First-principles data

hybrid DFT (HSE06) predicts that a germanium dopant on a lanthanum site complexed with a fluorine dopant on an oxygen site (GeLa–FO) in hexagonal lanthanum oxide (charge -1, spin 1/2, on the O site with 4 La at a mean 2.39 Å, about C1 symmetry, nucleus: O with 3 La at 2.25 to 2.34 Å, 2.65 Å from the atom with the most spin) (remark: this charge is never the stable one) has a ¹⁷O A-tensor eigenvalue of smallest magnitude of -3.20 MHz, an oxygen-17 hyperfine interaction tensor eigenvalue with the middle absolute value of -3.88 MHz, a largest-magnitude principal value of the ¹⁷O hyperfine tensor of -21.9 MHz and a core-polarisation term of the isotropic ¹⁷O HFCC of 4.70 MHz. r²SCAN + T-matrix and Boltzmann transport gives a tungsten dopant on a carbon site (WC) in 4H-silicon carbide (P63mc, #186) (4H polytype, hexagonal C site, charge state +2, W relaxed off-center, resembling a vacancy-interstitial pair, free-carrier scattering neglected, defect concentration 1×10²⁰ cm⁻³) (remark: this method missed its lab check on dopants that give free carriers; the defect's scattering is probably a little low) a phonon thermal conductivity normal to the c-axis at room temperature of 86.0 W/m·K and a κ_ph(300 K) along c of 81.9 W/m·K. harmonic transition-state theory on optB88-vdW//rev-vdW-DF2 predicts that the reaction CH3CH2I* → C2H5* + I* on Mo(110) precovered with 2.3 (EtCp) per nm² (1.75 nm² cell) (remark: the same calculation in rev-vdW-DF2 missed its lab check on clean surfaces' barriers; the barrier may be too high, as the path starts above the reactants' lowest state; the barrier may be too low, as DFT didn't follow the whole path) has a 200 °C forward rate constant, log10(k/s⁻¹) of 9.5, a 300 °C forward rate constant, log10(k/s⁻¹) of 10.1, a 400 °C forward rate constant, log10(k/s⁻¹) of 10.6 and a log10(k_rev/s⁻¹) at 300 °C, per site at unit coverages of -4.7. RPBE//rev-vdW-DF2 predicts that AlCl3 on the Al-terminated RuAl(100) surface bearing 2.5 acetylacetonate ligands per nm² (1.61 nm² cell, acac: acetylacetonate) (remark: the same calculation in rev-vdW-DF2 missed its lab check on clean surfaces) has a ΔE_ads (negative for stable adsorption) of -0.69 eV.